Computed values

Calculations on TiTaGaC in #164 (under biaxial strain of -1.5% in the (0001) plane) with HSE06 yield a theoretical band gap of 0.00 eV.
Calculations on PbGe2SSeTe in #107 with HSE06 yield a theoretical band gap of 0.84 eV.
With HSE06, we obtain for ZrPd in P4/nmm (on the lattice of TaPd) a theoretical band gap of 0.00 eV.
Calculations on Hg2CdSeTe2 in #44 (3 GPa) with rev-vdW-DF2 yield a theoretical band gap of 0.00 eV.
Calculations on CdS in P63mc with GW (G0W0 from HSE06) yield a theoretical band gap of 2.40 eV. Experiment gives CdS (wurtzite, zincblende) a band gap of 2.42 eV (300 K, direct).
With HSE06, we obtain for Rb3ScAl2Sb3H3 in R3 a theoretical band gap of 2.33 eV.
With HISS+SOC, we obtain for Ti3AsN2 in #194 (in the unit cell of Ti3AuN2) a theoretical band gap of 0.00 eV.
With DD-PBE0, we obtain for Cs2SrSn2Se2S2 in C2/m a theoretical band gap of 1.93 eV.